{"compound": "Pr2C2I", "space_group": "C2/c", "system": "(100) surface", "method": "r2SCAN", "r²SCAN adsorption energy E_ads of molecularly adsorbed CH₄ [eV]": -0.23}
{"compound": "(0001)-oriented Tb₂Ag₂Zn₁₅ surface", "space_group": "R3̄m", "method": "r2SCAN", "r²SCAN adsorption energy E_ads of molecularly adsorbed CH₄ [eV]": -0.24}
{"compound": "Ba2Pt4Ge5", "space_group": "Cmcm", "system": "(110) surface", "method": "r2SCAN", "r²SCAN adsorption energy E_ads of molecularly adsorbed CH₄ [eV]": -0.14}
{"compound": "(112̄0)-oriented Sb₃AsTe₆ surface", "space_group": "R3m", "method": "r2SCAN", "r²SCAN adsorption energy E_ads of molecularly adsorbed CH₄ [eV]": -0.09}
{"compound": "(101̄)-oriented K₂CoO₂ surface", "space_group": "P2₁/c", "method": "r2SCAN", "r²SCAN adsorption energy E_ads of molecularly adsorbed CH₄ [eV]": -0.13}
{"compound": "(100)-oriented Ba₅Bi₃O surface", "space_group": "I4/mcm", "method": "r2SCAN", "r²SCAN adsorption energy E_ads of molecularly adsorbed CH₄ [eV]": -0.16}
{"compound": "Hf5Sn3", "space_group": "P63/mcm", "system": "(0001) surface", "method": "r2SCAN", "r²SCAN adsorption energy E_ads of molecularly adsorbed CH₄ [eV]": -0.31}
{"compound": "(001)-oriented BaLaSn surface", "space_group": "I4/mmm", "method": "r2SCAN", "r²SCAN adsorption energy E_ads of molecularly adsorbed CH₄ [eV]": -0.11}
{"compound": "LaSnO", "space_group": "P4/nmm", "system": "(102) surface", "method": "r2SCAN", "r²SCAN adsorption energy E_ads of molecularly adsorbed CH₄ [eV]": -0.17}
{"compound": "(211)-oriented Nb₃Ga₂ surface", "space_group": "P4/mbm", "method": "r2SCAN", "r²SCAN adsorption energy E_ads of molecularly adsorbed CH₄ [eV]": -0.29}
{"compound": "La5Ta2O12", "space_group": "C2/m", "system": "(11-2) surface", "method": "r2SCAN", "r²SCAN adsorption energy E_ads of molecularly adsorbed CH₄ [eV]": -0.18}
{"compound": "(301)-oriented Cu₈Sn surface", "space_group": "I4/mmm", "method": "r2SCAN", "r²SCAN adsorption energy E_ads of molecularly adsorbed CH₄ [eV]": -0.06}
{"compound": "Eu2VO4", "space_group": "I4/mmm", "system": "(100) surface", "method": "r2SCAN", "r²SCAN adsorption energy E_ads of molecularly adsorbed CH₄ [eV]": -0.20}
{"compound": "chalcopyrite CdSnAs2", "space_group": "I-42d", "system": "(110) surface", "method": "r2SCAN", "r²SCAN adsorption energy E_ads of molecularly adsorbed CH₄ [eV]": -0.09}
{"compound": "(110)-oriented chalcopyrite AgGaTe₂ surface", "method": "r2SCAN", "r²SCAN adsorption energy E_ads of molecularly adsorbed CH₄ [eV]": -0.08}
{"compound": "Cu2CdSiSe4", "space_group": "I-42m", "system": "(001) surface", "method": "r2SCAN", "r²SCAN adsorption energy E_ads of molecularly adsorbed CH₄ [eV]": -0.07}
{"compound": "(101̄1)-oriented LiAcBi surface", "space_group": "P6̄m2", "method": "r2SCAN", "r²SCAN adsorption energy E_ads of molecularly adsorbed CH₄ [eV]": -0.48}
{"compound": "rutile TiO2", "space_group": "P42/mnm", "system": "(110) surface", "method": "r2SCAN", "r²SCAN adsorption energy E_ads of molecularly adsorbed CH₄ [eV]": -0.19}
{"compound": "(101̄0)-oriented SrIn₂As₂ surface", "space_group": "P6₃/mmc", "method": "r2SCAN", "r²SCAN adsorption energy E_ads of molecularly adsorbed CH₄ [eV]": -0.15}
{"compound": "(010)-oriented Cu₂HgGeSe₃S surface", "space_group": "Cm", "method": "r2SCAN", "r²SCAN adsorption energy E_ads of molecularly adsorbed CH₄ [eV]": -0.11}
{"compound": "Er3CuGe3", "space_group": "C2/m", "system": "(20-1) surface", "method": "r2SCAN", "r²SCAN adsorption energy E_ads of molecularly adsorbed CH₄ [eV]": -0.21}
{"compound": "(100)-oriented Zr₂CoCuSn₂ surface", "space_group": "I4̄2d", "method": "r2SCAN", "r²SCAN adsorption energy E_ads of molecularly adsorbed CH₄ [eV]": -0.42}
{"compound": "(110)-oriented inverse spinel NiFe₂O₄ surface", "space_group": "Imma", "method": "r2SCAN", "r²SCAN adsorption energy E_ads of molecularly adsorbed CH₄ [eV]": -0.11}
{"compound": "(111)-oriented Nb₃Ni surface", "space_group": "Pm3̄n", "method": "r2SCAN", "r²SCAN adsorption energy E_ads of molecularly adsorbed CH₄ [eV]": -0.26}